Computed values

Within r2SCAN+rVV10, the LiMgMnIn₁₄As₁₆(111) surface in Fmm2 is found to have a surface formation energy of 0.70 J/m^2.

Within HSE, LiSr₂SiCl in P6₃/mmc is found to have a theoretical Eg^dir of 0.72 eV.

Within r²SCAN, Ti3B4O6N4 in P312 is found to have a heat of formation of -2.31 eV per atom.

Sr₄MgZnPt₆F₃₆ in P1 was studied in r2SCAN0, where its theoretical Eg^dir equals 5.51 eV, its ρ_calc equals 5.57 g/cm3 and its energy relative to competing phases equals 24 meV per atom.